Simulation summary

orthorhombic Hf2SrBaO6 in Imm2, at 5 GPa by GGA-PBEsol (remark: without LO-TO splitting) -> highest Γ-point phonon frequency 833 cm-1
fluorite-type CoSi2 by GGA-PBE (remark: without LO-TO splitting) -> highest Γ-point phonon frequency 332 cm-1